Computed values

Rb2CuNbTe4 [C2]
functional: r2SCAN+rVV10
heat of formation: -0.77 eV atom⁻¹

Pt6Si5 [P21/m]
functional: DFT-r2SCAN
B0: 198 GPa

Rb3Al11O18 [Cm]
functional: DFT-HSE06
calculated bandgap: 5.12 eV

BiAuO2 [P21/m]
functional: DFT-r2SCAN
shear modulus μ: 21 GPa
modulus of elasticity in tension: 57 GPa

Sb2TeS2 [R3m]
functional: r2SCAN+rVV10
calculated minimum direct band gap: 0.87 eV

(012) Cu4S3 surface [P2_12_12]
functional: DFT-r2SCAN
γ_surf: 0.52 J m-2

HgSi2O4 [F-43m]
functional: DFT-r2SCAN
heat of formation: -2.42 eV atom⁻¹

(001) BaSnSeS surface [P2_1/c]
functional: r2SCAN+rVV10
γ_surf: 0.48 J m-2

Tl2C2O4 [Pbam], (011) surface
functional: r2SCAN+rVV10
ionization potential (IP): 5.53 eV

Ta4Mo3Te14 [P-62c]
functional: r2SCAN+rVV10
calculated minimum direct band gap: 0.18 eV

Ti7V2Sn2C7N [P3m1]
functional: DFT-r2SCAN
remark: the magnetic order is undecided
net magnetization: 0.05 μB per atom

rock-salt hafnium nitride
functional: DFT-r2SCAN
ρ: 13.80 g/cm^3
signed distance to the hull of all other phases (positive above): 39 meV per atom
cohesive energy: 7.45 eV atom⁻¹
electronic density of states at the Fermi level N(EF): 0.30 per eV per atom
observed: density = 13.8 g/cm³, cohesive energy = 7.99 eV per atom (NaCl type)

RbAgMgCdSe4 [P3m1], spin polarization neglected
functional: DFT-r2SCAN
mean atomic volume: 27.8 A^3/atom

Ca2AuN [Cmcm]
functional: r2SCAN+rVV10
heat of formation: -0.93 eV atom⁻¹

CsOs16Si14Sb2 [I4/mmm]
functional: DFT-r2SCAN
net magnetization: 0.00 μB per atom

Sc6GeC2Se3 [C2/m]
functional: DFT-r2SCAN
net magnetization: 0.00 μB per atom

CaCuGa [Pnma]
functional: DFT-PBEsol
mean atomic volume: 18.8 A^3/atom

Ag15ZnSiP15N32 [P1]
functional: r2SCANh
net magnetization: 0.00 μB per atom

Sc3As2Se [Immm]
functional: DFT-r2SCAN
shear modulus μ: 63 GPa
modulus of elasticity in tension: 152 GPa

PbSc2O4 [Pnma]
functional: DFT-HSE06
calculated minimum direct band gap: 3.95 eV
calculated band gap in the presence of spin-orbit coupling: 3.26 eV

(321) W5Ge3 surface [I4/mcm]
functional: DFT-r2SCAN
electron work function: 4.52 eV

double perovskite Ba2CoMoO6
functional: r2SCAN+U
overpotential for the oxygen evolution reaction (OER): 0.52 V
free energy change from *OH to *O: 1.66 eV
OH adsorption free energy: 0.05 eV
absolute deviation of ΔG_O − ΔG_OH from 1.6 eV: 0.06 eV

(001) Na2LaNdTe4 surface [Cm]
functional: DFT-r2SCAN
γ_surf: 0.38 J m-2

Sr10Co4N9 [P4/n]
functional: DFT-r2SCAN
ρ: 4.42 g/cm^3
signed distance to the hull of all other phases (positive above): 61 meV per atom
cohesive energy: 4.10 eV atom⁻¹

In9S8 [R3m]
functional: r2SCAN+rVV10
calculated bandgap: 0.00 eV

molybdenum trioxide (MoO3) [P6_3/m]
functional: r2SCAN+U+rVV10
shear modulus μ: 30 GPa
modulus of elasticity in tension: 74 GPa

Sr2GeAs2 [Pmc21]
functional: r2SCANh
net magnetization: 0.00 μB per atom

Li5TaMo5Se8 [P1]
functional: r2SCANh
calculated bandgap: 1.83 eV

ZrAsP [Pnma]
functional: DFT-r2SCAN
mean atomic volume: 18.1 A^3/atom

Bi3SbSe6 [P2_1/m]
functional: r2SCAN+rVV10
net magnetization: 0.00 μB per atom

lanthanum borogermanate (LaGeBO5) [P3_1]
functional: DFT-HSE06
calculated minimum direct band gap: 6.10 eV
calculated band gap in the presence of spin-orbit coupling: 6.09 eV

orthorhombic perovskite cadmium metastannate
functional: DFT-r2SCAN
shear modulus μ: 83 GPa
modulus of elasticity in tension: 216 GPa